Simulation summary

| Formula | System | Functional | Remark | log10(reaction probability per collision from the gas) at 300 °C, site blocking by the layer ignored |
|---|---|---|---|---|
| SiH3–H bond-breaking step SiH4* → SiH3* + H* on Si-terminated NbSi2(10-12) with 7.8 CH3 nm⁻² preadsorbed | simulation cell of 1.53 nm² in the surface plane | harmonic transition-state theory on optB88-vdW//rev-vdW-DF2 | the same calculation in rev-vdW-DF2 missed its lab check on clean surfaces' barriers; the surface itself rearranges; the layer rearranges into a higher form than its reference, and a lower one may exist; may include a further rebuilding of the surface; any barrier to entering the layer is left out | -3.0 |